| formula | space group | system | method | remark | result |
|---|---|---|---|---|---|
| TaRuRhCu | #47 | - | TM | - | atomic volume 14.0 Å^3/atom |
| GaAl<sub>2</sub>N<sub>3</sub> | #119 | P = 3 GPa | r²SCAN | without LO-TO splitting | highest-frequency Γ mode without LO–TO splitting 803 cm⁻¹ |
| Rb<sub>2</sub>PBr<sub>5</sub> | #107 | - | PBEsol | doubtful | hole eff. mass (directional harmonic avg.) 1.674 m_e |
| Y<sub>2</sub>ScInN<sub>4</sub> | #139 | P = 6 GPa | PBEsol on HSE06 bands+SOC | - | isotropically averaged hole mobility (T = 300 K) 102.9 cm2/V·s; 300 K ab-plane hole mobility μ<sub>h</sub> 145.7 cm2/V·s; mobility of holes in the c direction at 300 K 17.22 cm2/V·s |
| TaNb<sub>5</sub>N<sub>6</sub> | #155 | - | r²SCAN | - | density of states within about 0.4 eV of the Fermi energy 0.113 states/eV per atom |
| CdZn<sub>2</sub>O<sub>3</sub> | #44 | - | HSE06 | - | calculated E<sub>g</sub> 1.70 eV |
| TaNb<sub>3</sub>C<sub>4</sub> | #221 | - | SCAN+rVV10 | - | density of states within about 0.2 eV of the Fermi energy 0.343 states/eV per atom |
| Al3PAsSb | P3m1 | +0.8% biaxial strain in the (11-20) plane | B3PW91 | - | calculated minimum direct band gap 1.677 eV |